Task: estimate the HISS result for a P_C center (site 2 of 4) in Ti₂Hf₅C₇ (#2) (sublattice concentration 1/14).
Answer: density of states N(E) averaged over approximately E_F ± 0.4 eV 0.099 states/eV per atom

Task: estimate the r2SCAN result for Cu₂BeGeS₄ (#5).
Answer: unit cell dimension a 7.368 angstrom, b-axis lattice constant 10.10 angstrom, c lattice constant 5.210 angstrom, D_calc 4.084 g/cc, nearest-neighbor distance averaged over all atoms 2.176 angstrom and average bond length from Ge to its 4 closest atoms 2.249 angstrom

Q: What does HSE06 give for an Y_Ba center (10-fold site) in Ba₄OBr₆ (#186) (sublattice concentration 1/16) (remark: doubtful: two programs disagree under PBEsol)?
A: The highest spin magnetic moment among all atomic sites is 0.133 μB.

Q: What does optPBE-vdW give for a neutral V_Cr center in Cr₄TaTi (#216) (24 atoms/cell)?
A: The density of states N(E) averaged over approximately E_F ± 0.4 eV is 0.898 states/eV per atom.

Q: What does PET-MAD-S 1.6 (machine-learned potential) give for ZnCd₂MgS₃Te (#6)?
A: The Hill shear modulus is 17.65 GPa, the Young's modulus (Voigt–Reuss–Hill average) is 47.85 GPa, the maximum zone-centre phonon frequency ω_max of the modelled cell is 325.5 cm^-1, the ΔE_mix vs. Pm Cd₃ZnS₃Te and Pm Mg₃ZnS₃Te is 5.464 meV/atom, the ν_VRH is 0.356 and the polycrystalline P-wave velocity is 4.233 km s⁻¹.

Q: What does rev-vdW-DF2 give for Al₄CuPt₃Ca₂ (#115)?
A: The density of states N(E) averaged over approximately E_F ± 0.4 eV is 0.503 states/eV per atom.

Task: estimate the r2SCAN+D3(BJ) result for Sr substituting for Bi (site 3 of 3) in BiTe (P-3m1) (1 in 18).
Answer: unit cell dimension a 4.413 angstrom, c lattice constant 24.83 angstrom, ⟨d_NN⟩ (dopant site, 3-fold coordination) 3.338 angstrom and volume change per atom 0.642 %

Task: estimate the r2SCAN+SOC result for the (100) MoTa₂Si₂ surface (#127) (13.1-Å-thick slab).
Answer: density of states N(E) averaged over approximately E_F ± 0.2 eV 0.436 states/eV per atom